First-principles data

compound & symmetry & functional & result \\
\hline
La3CoAl & C2/m & r2SCAN meta-GGA & DOS(E$_{F}$) 0.74 per eV per atom \\
Cr$_{9}$P$_{8}$O$_{32}$ & P-1 & r²SCAN+U & saturation magnetization 0.43 T; DOS spin polarization at E$_{F}$ 100 % \\